Calculated properties

Task: estimate the HISS result for Sr5AgZn4 [#123].
Answer: calculated band-gap energy 0.00 eV

Q: What does HSE12s+SOC give for Ca2HgBr6 [#12]?
A: The calculated band-gap energy is 3.07 eV.

Task: estimate the HSE06 result for the CoAgCu2(11-20) surface [#160] (t_film = 5.2 Å).
Answer: calculated band-gap energy 0.00 eV

Q: What does HSE06 give for a (100) slab of YRu2GeSi (about 8 Å thick, with iron in place of the outermost ruthenium)?
A: The calculated band-gap energy is 0.00 eV.

Q: What does MS1 give for LaPt6Sb [#123]?
A: The calculated band-gap energy is 0.00 eV.

Q: What does r2SCAN give for the In3N2P(100) surface [#44] (t_film = 3.7 Å)?
A: The calculated band-gap energy is 1.69 eV.

Q: What does PBEsol give for LaIrZn [#189]?
A: The calculated band-gap energy is 0.00 eV.

Q: What does HSE06 give for the Pt2Ni3Sn4(11-20) surface [#156] (t_film = 4.2 Å)?
A: The calculated band-gap energy is 0.00 eV.